Pt interstitial migration in titanium nitride TiN in Fm$\bar{3}$m was studied in r²SCAN, where its Bader charge of Pt (at the transition state) equals -0.14 e, its magnetic moment of Pt (at the transition state) equals 0.0 μB, its relaxation volume (at the transition state) equals 28.2 Å³, its shortest Pt-N distance (at the transition state) equals 1.92 Å and its shortest Pt-Ti distance (at the transition state) equals 2.18 Å. a single Pt atom on free-standing graphene with a one-ring six-atom hole (where it lands) was studied in r2SCAN+rVV10, where its Bader charge of Pt equals 0.32 e, its Hirshfeld moment of Pt equals 0.05 μB, its net spin moment equals 1 μB and its shortest Pt-C distance equals 1.88 Å. Within r2SCAN on r2SCAN+rVV10 geometries, a Pt atom (in C8H13Pt; bonded to 4 C, and to 4 W of the surface) of reacted Pt(MeCp)Me3 (split into C8H13Pt (on W) and CH3 (on W)) on bare W(110) (coverage 0.88 per nm²) (remark: other products may be lower) is found to have a Bader charge of Pt (ground state) of -0.32 e, a Bader charge of Pt (with the core hole, counting its charge) of -0.27 e and an adsorbate's gain of Bader electrons with the core hole (which overstates the charge transfer) of 0.90. single Pt atom on free-standing monolayer 1H-MoSe$_2$ with a single Mo vacancy (where it lands) was studied in r2SCAN+rVV10, where its Bader charge of Pt equals -0.04 e, its Hirshfeld moment of Pt equals 0.00 μB, its net spin moment equals 0 μB, its shortest Pt-Se distance equals 2.44 Å and its shortest Pt-Mo distance equals 2.87 Å.